{"formula": "tetragonal ordered CdSe0.2Te0.8", "sg": "I-4m2", "xc": "Stillinger-Weber (force field)", "VRH shear modulus G [GPa]": 21.51, "Hill Young's modulus E_H [GPa]": 55.60, "C11 [GPa]": 75.19, "C12 [GPa]": 25.02, "C13 [GPa]": 33.39, "C33 [GPa]": 67.29}
{"formula": "orthorhombic ZnHg2Te3", "sg": "Immm", "xc": "GGA-PBEsol", "formation energy from the elements [eV atom⁻¹]": -0.09}
{"formula": "triclinic C4H4N2O3", "sg": "P-1", "case": "under 1.5 GPa pressure", "xc": "r2SCAN+D3(BJ)", "calculated minimum vertical band gap [eV]": 2.864}
{"formula": "Al4PAsSb2", "sg": "Amm2", "case": "at 1 GPa", "xc": "r²SCAN", "θ_D from elastic constants [K]": 364.9}
{"formula": "NiAs-type VS", "sg": "P63/mmc", "case": "under 5 GPa pressure", "xc": "GGA-PBEsol", "calculated bandgap energy [eV]": 0.00}
{"formula": "trigonal ScSiIO6", "sg": "P312", "xc": "GGA-PBEsol", "median optical transition energy [eV]": 4.500}
{"formula": "tetragonal HfTi3CN3", "sg": "P4/mmm", "case": "+3% [110] uniaxial strain", "xc": "r²SCAN", "mean atomic volume [Å3/atom]": 10.4}
{"formula": "RhCu7", "sg": "P-6m2", "xc": "revTPSS", "remark": "doubtful: it includes the strain energy of another functional's geometry", "formation energy from the elements [eV atom⁻¹]": 0.29}
{"formula": "trigonal TiCuInCl6", "sg": "P312", "case": "biaxial ε_∥ = -0.75%, (0001) plane", "xc": "r2SCAN0", "calculated bandgap energy [eV]": 2.24}
{"formula": "tetragonal GaFe6Ge", "sg": "P4/mmm", "case": "biaxial ε_∥ = -1.5%, (001) plane", "xc": "rSCAN", "mean atomic volume [Å3/atom]": 12.0}
{"formula": "rhombohedral ErRbS2", "sg": "R-3m", "xc": "r²SCAN", "maximum local spin moment [Bohr magnetons]": 2.802}
{"formula": "monoclinic In2LiS3I", "sg": "Cm", "xc": "HSE", "average first-shell bond length around the S site [Å]": 2.478}
{"formula": "tetragonal Cd3BeS4", "sg": "I-42m", "case": "+1% [110] uniaxial strain", "xc": "r²SCAN", "hole conductivity effective mass (directional harmonic mean) [m0]": 0.449, "strain-induced change in total energy [meV per atom]": 0.403, "uniaxial stress σ (positive in tension) [GPa]": 0.677}
{"formula": "KCu4S3", "sg": "P4/mmm", "case": "-1% biaxial strain in the (001) plane", "xc": "optB88-vdW", "average DOS within approximately ±0.2 eV of the Fermi level [states/eV per atom]": 0.464}
{"formula": "rhombohedral Ni4CaSb2", "sg": "R-3m", "xc": "r²SCAN", "formation energy from the elements [eV atom⁻¹]": -0.38}
{"formula": "tetragonal AlCd2AgS4", "sg": "I-42m", "xc": "HSE", "C33 [GPa]": 75.16, "C44 [GPa]": 28.43, "ν (Hill average)": 0.353, "polycrystalline P-wave velocity [km/s]": 4.544, "polycrystalline shear wave velocity [km/s]": 2.164, "θ_D from elastic constants [K]": 253.3}